First-principles data

Within ωB97X-D3(BJ), the gas-phase abstraction Zn(C2H5)2 + NH2 → Zn(CH3CH)(C2H5) + NH3 is found to have a Zn Hirshfeld charge (first product) of 0.45 e, a new N–H bond length in the second product of 1.01 Å, a Mayer bond order between the newly bonded N and H atoms in the second product of 1.00 and a q(N) (Hirshfeld, second product) of -0.33 e.
Within r2SCAN, an O atom (bonded to 1 In and 3 Ga; 3.65 Å from the defect) at interstitial H (charge -1; as H on metal; nearest metals Ga at 1.5 Å, Ga at 1.9 Å, Ga at 2.8 Å, In at 3.0 Å and Ga at 3.1 Å) in amorphous oxide of In and Ga in the atomic ratio 1:2 (remark: such values missed their lab check; a learned potential made the glass; usually not the lowest form at this charge) is found to have a ¹⁷O quadrupolar coupling constant C_Q of -2.48 MHz and an asymmetry parameter of the nuclear quadrupole interaction of 0.39.